DFT results

rev-vdW-DF2 gives CHCC(ads) on (Al,Co)-terminated CoAl(110) with O preadsorbed at 6.6 nm⁻² (A = 0.91 nm²) a shortest adsorbate-to-substrate C–Co bond distance of 1.86 Å, a shortest adsorbate-to-substrate C–Al bond distance of 2.11 Å, a maximum C-C bond length within the adsorbate of 1.41 Å and an intramolecular C–H bond length of the adsorbed species of 1.10 Å. HSE06 gives interstitial Pt in zinc-blende InP (F-43m) (neutral) (remark: from a small supercell, whose images affect the defect strongly; rough, as an atom is too loosely held to be harmonic) a k_stretch(Pt–P) for the 2 nearest P atoms of 5.5 eV/Å², a k_stretch(Pt–In) for the nearest In of 8.2 eV/Å², a spring constant for stretching between platinum and the 3rd closest phosphorus atom of 0.1 eV/Å² and a radial force constant kr between Pt and each of the 2nd to 3rd closest neighbouring In atoms of 3.1 eV/Å². HSE06 on r²SCAN geometries gives a Ga atom (bonded to 5 O; to 4 O without the defect; 3.74 Å from the defect) at interstitial H (charge -1; as H on metal; nearest metals Ga at 1.5 Å, Ga at 2.4 Å, Ga at 3.1 Å, Ga at 3.2 Å and Ga at 3.3 Å) in amorphous Ga2O3 (remark: such values missed their lab check; a learned potential made the glass; usually not the lowest form at this charge) a quadrupole interaction constant C_Q of the ⁷¹Ga nucleus of 19.2 MHz. r²SCAN-D4/SMD//B3LYP-D4 predicts that aqueous-phase rupture of the Si-H bond of the Si model Si(SiH₃)₂(OH)-H by HF₂⁻ accompanied by NH₄⁺ (3 more waters included explicitly, 1 mol dm⁻³ etchant with its components already associated, proceeds associatively) (remark: this method missed its lab check) has a G(reactant complex) − G(separated reactants) at 25 °C of 18.9 kJ/mol, a ΔG(separated reactants → TS1) for Si-F formation with 2 H transfers at 25 °C of 55.6 kJ/mol, a free energy of the adduct intermediate relative to the isolated reactants at 25 °C of 41.0 kJ/mol, a G_rel of the second TS (Si–H bond rupture with H transfer, 25 °C, zero at the isolated reactants) of 48.6 kJ/mol and a Gibbs energy ΔG of the post-reactive complex relative to the reactants at infinite separation (25 °C) of -67.2 kJ/mol. r2SCAN gives diffusion of the pair of substitutional Sn and a vacancy on Al sites along the (112)[1-10] symmetric tilt grain boundary in θ-CuAl2 (remark: not checked against measurements; a lower path may exist) a migration energy along [1-10] of 1.53 eV, a migration energy along [11-1] of 1.53 eV, a minimum migration barrier over directions, relative to the bulk value of 0.73 eV and a migration barrier in the easiest direction minus the bulk's, plus the segregation energy of -0.43 eV. rev-vdW-DF2//r²SCAN+rVV10 predicts that the reaction O-H* + Al(OMe)3 → O-Al(OMe)2* + MeOH (first ligand exchange) on α-cristobalite SiO2(101) with 4.9 single silanols per nm² (1.63 nm² cell) (remark: r2SCAN+rVV10 missed its lab check on barriers) has an activation energy from the adsorbed state of 0.17 eV, a transition-state energy relative to the separated reactants of -1.60 eV, a reverse activation energy relative to the adsorbed products of 0.89 eV and an overall barrier height including desorption, max(Ej − Ei) over all states i and later states j of 1.08 eV. PBEsol ΔSCF on r²SCAN+rVV10 geometries gives an F atom (bonded to 2 Zn of the surface) of reacted XeF2 (split into FXe (on O) and F (on Zn)) on fluorinated wurtzite ZnO(10-10), with 11.9 F per nm² (coverage 0.75 per nm²) (remark: its lab check passed, but had no case like this; the surface is metastable, as it has a lower form; other products may be lower) a F 1s core-level binding energy (CLBE, from the surface's pre-adsorption vacuum level, aligned to one measured peak) of 690.54 eV. r²SCAN+rVV10//rev-vdW-DF2 gives the loss of one H atom from adsorbed H₂O₂ to the Mo(110) surface, leaving OOH* and H*, at an oxygen precoverage of 10.7 atoms per nm² (A = 1.12 nm²) (remark: the same calculation in rev-vdW-DF2 missed its lab check on clean surfaces' barriers; the layer has a lower arrangement that the search missed; any barrier to entering the layer is left out; only an estimate, as no saddle converged) an ETS − E(gas-phase reactant) of -0.11 eV. RPBE//r²SCAN+rVV10 gives the ligand transfer O* + SOBr2 → O-SOBr* + Br*, which hands Br to a top Mg atom (originally bonded to 5 O) on bare MgO(100) surface (cell area 1.41 nm²) (remark: not checked against measurements) an adsorption energy before reaction (negative if bound) of -0.59 eV. rev-vdW-DF2 predicts that the reaction Hf(N(CH3)2)3(NH3)* → Hf(N(CH3)2)2(NH3)* + N(CH3)2* on Hf/N-terminated HfN(100) (remark: this method puts whole depositions too far uphill) has a ΔEr (each adsorbed species calculated separately) of -0.36 eV. BEEF-vdW on rev-vdW-DF2 geometries gives an ordered monolayer of the sulfonic acid C12H26O3S (R-SO3H → RSO3* + ½ H2, R = dodecyl) on bare RuAl(110) surface (grafting density 3.99 molecules/nm², 1 per simulation cell) (remark: this kind of calculation missed its lab check; r2SCAN+rVV10's magnetism here may be an artefact; such changes were mostly too negative) a coating-induced work function change of -2.35 eV. r²SCAN+rVV10 on r²SCAN geometries predicts that Rh_i in amorphous As₂Se₃ (+1 charge state, Fermi level at the middle of the gap, averaged over supercells using the most stable site in each) (remark: not checked against measurements; a learned potential made the glass; the guest binds to a flaw of the glass in some cells) has an insertion energy relative to bulk Rh of -0.43 eV and an E_sol vs. isolated Rh atom of -6.21 eV. r²SCAN+rVV10 predicts that octafluorocyclobutane adsorbed on Ge(100)-(2×1), with one OH and one H on each dimer, and every OH on the same side of the row (coverage 0.78 per nm², intact) has a minimum H-bond length, surface O-H···F (H···acceptor distance) of 2.20 Å and a largest change in d(C–F) from the free to the adsorbed molecule of 0.011 Å. r²SCAN+rVV10 on r²SCAN geometries gives an extra Ir atom in amorphous GeS2 (charge +1, mean over cells) (remark: not checked against measurements; a learned potential made the glass; the guest binds to a flaw of the glass in some cells; a lower path may be missing) an overall barrier to travel 10 Å from the most stable position of 2.87 eV. r²SCAN on r²SCAN+rVV10 geometries predicts that a Si atom (in C3H9Si; bonded to 3 C, and to O of the surface) of the adsorbed product of the step SiMe3(NMe2) → SiMe3* + NMe2* on W(110), with half a layer of O in threefold hollows (2×1) (coverage 0.88 per nm²) (remark: the product may have lower forms) has a ground-state Bader charge of Si of 2.88 e, a final-state Bader charge of Si, including the core-hole charge of 2.17 e and a screening electrons gained by the adsorbate with the core hole (Bader count, which overstates charge transfer) of 0.47. PBEsol ΔSCF on r²SCAN+rVV10 geometries predicts that a C atom (in C12H33N4Zr; bonded to 3 H and C; C-C 1.51 Å) of reacted Zr(NEtMe)4 (turned into C12H33N4Zr (with H from the slab, on O)) on am-Al₂O₃ with a surface OH concentration of 7.2 per nm² (surface concentration Γ = 0.45 nm⁻²) (remark: its lab check passed, but had no case like this; one small patch, and a learned potential made the glass; the surface is metastable, as it has a lower form; other products may be lower) has a C 1s core-level binding energy (CLBE, from the surface's pre-adsorption vacuum level, aligned to one measured peak) of 290.44 eV. HSE06 on r²SCAN geometries gives an O atom (bonded to 1 In and 2 Ga; 3.96 Å from the defect) at an O vacancy with one H 2.8 Å away (charge -1; as H on metal; the missing O was bonded to 3 Ga; the metals nearest to the vacant site are Ga at 1.5 Å, Ga at 1.7 Å, Ga at 2.2 Å, Ga at 3.2 Å and Ga at 3.3 Å) in a-InGaO (In:Ga = 1:5) (remark: such values missed their lab check; a learned potential made the glass; metals trap two of the electrons, and in HSE06 such forms are almost never as stable as charge +1) a nuclear quadrupole coupling constant C_Q of ¹⁷O of 4.51 MHz. r²SCAN ΔSCF on HSE06 geometries gives an N atom (bonded to 4 Ga at 1.91 to 1.97 Å; 2.4 Å from the defect's centre; 4.3 Å into the GaN from the interface at the Ga face (0001) of GaN) at interstitial H (charge -1; 2.9 Å into the GaN from the interface at the Ga face (0001) of GaN) in a stack of pseudomorphic Al₀.₂₅Ga₀.₇₅N layer on a GaN(0001) substrate (remark: atoms' shifts narrowly missed their lab check; one small model of the interface; the alloy is an ordered stand-in) a defect-induced shift in the N 1s binding energy of the same atom of -0.79 eV. r²SCAN+rVV10 on r²SCAN geometries predicts that an extra Rh atom in amorphous Na2Si2O5 (Fermi level at mid-gap) (remark: not checked against measurements; a learned potential made the glass) has a minimum-energy charge state q of 1 e. r2SCAN predicts that a pair made of a boron vacancy defect and silicon substituting for boron (Vac_B–Si_B) in hexagonal BN (experimental lattice constants, q = -2) has a Bader effective charge of an individual B atom at a distance of 3.6 Å from the defect center of 2.20 e, a Bader effective charge of an individual N atom at a distance of 3.6 Å from the defect center of -2.20 e, a Bader effective charge of an individual B atom at a distance of 3.8 Å from the defect center of 2.22 e, a Bader effective charge of an individual B atom at a distance of 3.9 Å from the defect center of 2.24 e, a Bader effective charge of an individual N atom at a distance of 4.6 Å from the defect center of -2.20 e and a Bader effective charge of an individual N atom at a distance of 5.1 Å from the defect center of -2.20 e. r²SCAN+rVV10 gives the band of the rock of CH3 bonded to N (the highest in wavenumber of 3 such; one mode per cell) at the reacting site before the step SiMe3* → SiMe2* + Me* (earlier: SiMe3(NMe2) dissociates at its bond to NMe2) on bare Ir(111) (1.0 nm² cell) (remark: not checked against measurements) an integrated IR absorption intensity per cell, polarised along the surface normal of 0.7 km/mol. r2SCAN predicts that the Σ59 (553)[1-10] symmetric tilt grain boundary in fcc Cu (tension normal to the boundary at 0 K, lateral lattice fixed, 50-site bicrystal, minimum width 2.5 Å, boundary spacing 12 Å, 450 eV cutoff) (remark: not checked against measurements) has a last normal stress before it first gives way of 9.7 GPa. r2SCAN predicts that the (101) surface of ZrO2 (P42/nmc) (tetragonal structure, 17.8 Å slab, cut between atomic planes 1.17 Å apart, with O outermost on both sides, reconstructed in a cell of 3.60 × 12.70 Å, for the Zr atom 1.01 Å below the outermost atom) has a net Bader charge of 2.66 e and a minimum Zr-O distance of 1.992 Å. ωB97M-V//ωB97X-D3(BJ) predicts that gaseous V(SiHCl2)Cl3 has a GS spin multiplicity of 2.